Simulation summary

We ran r²SCAN+rVV10 on the reaction HfCl4 → HfCl3* + Cl* at a full inhibitor layer of 2,2,6,6-tetramethyl-3,5-heptanedione (enol) (bound by Hthd → C11H19O2* + ½ H2; 1.3 per nm²), less one molecule per cell, on bare W(110) (1.48 nm² cell) and found that its reacting Hf-Cl distance at the transition state is 3.10 Å and its reacting Cl-W distance at the transition state is 2.74 Å.

When the reaction HfCl4 → HfCl3* + Cl* at a full inhibitor layer of 1,3-dimethylimidazol-2-ylidene (bound by IMe → C5H7N2* + ½ H2; 3.8 per nm²) on bare (0001) face of ruthenium (1.57 nm² cell) is calculated with r²SCAN+rVV10 (remark: an unconfirmed saddle), the reacting Hf-Cl distance at the transition state is 3.48 Å, the reacting Hf-Ru distance at the transition state is 5.71 Å and the reacting Cl-Ru distance at the transition state is 2.38 Å.

When the reaction HfCl4 → HfCl3* + Cl* at a full inhibitor layer of 2,2,6,6-tetramethyl-3,5-heptanedione (enol) (bound by Hthd → C11H19O2* + ½ H2; 1.3 per nm²) on bare Cu(111) (1.48 nm² cell) is calculated with r²SCAN+rVV10 (remark: an unconfirmed saddle; includes a rearrangement of the surface; the inhibitors move aside, over an unknown barrier), the reacting Hf-Cl distance at the transition state is 3.12 Å and the reacting Cl-Cu distance at the transition state is 2.31 Å.

We ran r²SCAN+rVV10 on the reaction HfCl4 → HfCl3* + Cl* at a full inhibitor layer of ethanol (bound by EtOH → C2H5O* + ½ H2; 5.4 per nm²) on bare (0001) face of cobalt (1.47 nm² cell) (remark: the inhibitors move aside, over an unknown barrier) and found that its reacting Hf-Cl distance at the transition state is 2.92 Å and its reacting Cl-Co distance at the transition state is 2.29 Å.

We ran r²SCAN+rVV10 on the reaction HfCl4 → HfCl3* + Cl* at a full inhibitor layer of butanal (bound by butanal → C4H7O* + ½ H2; 5.6 per nm²) on clean TiN(100) surface (1.78 nm² cell) (remark: an unconfirmed saddle; other bonds change too) and found that its reacting Hf-Cl distance at the transition state is 3.52 Å, its reacting Hf-Ti distance at the transition state is 4.03 Å and its reacting Cl-Ti distance at the transition state is 2.74 Å.

We ran r²SCAN+rVV10 on the reaction HfCl4 → HfCl3* + Cl* at a full inhibitor layer of acetylacetone (enol) (bound by Hacac + OH* → C5H7O2* + H2O; 2.5 per nm²) on model Ru native oxide: disordered RuO2 overlayer on Ru(0001), 3.8 OH per nm² (1.57 nm² cell) (remark: one patch of a glass that a learned potential made) and found that its reacting Hf-Cl distance at the transition state is 3.36 Å, its reacting Hf-O distance at the transition state is 2.10 Å and its reacting Cl-Ru distance at the transition state is 2.39 Å.